First-principles data

monoclinic SiGe (Cm) by PBEsol => relative energy vs. Pmma ordering -0.272 meV per atom